At the revTPSS level, CHf (P6_3/mmc) shows a DOS near E_F (about ±0.2 eV) of 0.084 states/eV per atom.
According to DFT (PBE), cubic perovskite CoO3Sr has a DOS near E_F (about ±0.2 eV) of 0.642 states/eV per atom, a spin polarization near the Fermi level of -74.81 % and a maximum atom-resolved spin moment of 1.909 μ_B. Experimentally, CoO3Sr (Pm-3m) has an ordered moment of 2.1 μB (cubic perovskite, polycrystal, for Co, electrochemical synthesis).
At the DFT (PBE) level, CMoNNb (R3m) ((0001)-plane biaxial strain: -1%) shows a DOS near E_F (about ±0.2 eV) of 0.371 states/eV per atom, an average electron speed at the Fermi level of 5.409 10⁵ m/s, a strain energy per atom of 3.877 meV per atom and an average in-plane stress (σ_xx + σ_yy)/2 (tensile > 0) of -5.584 GPa.
According to DFT (PBEsol), La6CdInC2 (P4/mmm) (+1.6% biaxial strain in the (110) plane) has a DOS near E_F (about ±0.2 eV) of 1.010 states/eV per atom, a strain energy per atom of 4.424 meV per atom and an average in-plane stress (σ_xx + σ_yy)/2 (tensile > 0) of 1.626 GPa.
According to DFT (PBEsol), AlTi (P-6m2) has a DOS near E_F (about ±0.2 eV) of 1.245 states/eV per atom and an average electron speed at the Fermi level of 2.949 10⁵ m/s.
At the TPSS level, Ba4BiSb (I4mm) shows a DOS near E_F (about ±0.2 eV) of 0.624 states/eV per atom.
According to DFT (PBEsol), CuRu (P-6m2) has a DOS near E_F (about ±0.2 eV) of 1.240 states/eV per atom, an average electron speed at the Fermi level of 3.685 10⁵ m/s, a direction-averaged Drude plasma frequency of 7.307 eV, an intraband plasma frequency ω_p (E ∥ ab) of 7.919 eV, a Drude plasma frequency for light polarized along c of 5.895 eV and a (ρλ)_avg over directions of 4.587 10⁻¹⁶ Ω m².
At the PBEsol+SOC level, hexagonal close-packed La ((0001)-plane biaxial strain: -0.8%) shows a DOS near E_F (about ±0.2 eV) of 1.946 states/eV per atom and an average electron speed at the Fermi level of 3.357 10⁵ m/s.
At the DFT (PBEsol) level, Cu3Ni3Sn2 (Pmm2) ((001)-plane biaxial strain: -0.5%) shows a DOS near E_F (about ±0.2 eV) of 0.545 states/eV per atom, a strain energy per atom of 0.405 meV per atom and an average in-plane stress (σ_xx + σ_yy)/2 (tensile > 0) of -1.041 GPa.
At the r2SCAN+rVV10 level, CGe2Pb (P3m1) (P = 2 GPa) shows a DOS near E_F (about ±0.2 eV) of 0.426 states/eV per atom and an average electron speed at the Fermi level of 7.746 10⁵ m/s.
According to revPBE, TaW3 (Fm-3m) has a DOS near E_F (about ±0.2 eV) of 0.396 states/eV per atom and an average electron speed at the Fermi level of 7.470 10⁵ m/s.
According to DFT (LDA), CaMnO6SrZr (Pmmm) (remark: doubtful) has a DOS near E_F (about ±0.2 eV) of 0.088 states/eV per atom and a spin polarization near the Fermi level of 99.99 %.